polar orthorhombic (Pca21) ZrO2 with Sc on 6.25% of the cation sites and compensating vacancies on 1.56% of the O sites, (001) film at +1% biaxial strain, one quasi-random Zr30Sc2O63 cell, uniform polarization reversal with oxygen crossing the cation planes, through Pbcm | HSE06 on r²SCAN+rVV10 geometries | computed electronic band gap (at the transition state): 4.71 eV